First-principles data

## monoclinic ordered SrZn0.5Cd1.5AlSi [#5]
HSE06 hybrid DFT results
volume: 23 Å³/atom